DFT results

Si: silicon with 1 B added and 3 Si removed, in charge state −2, structure cf3349 | PBEsol | E − E_start: 0.04 eV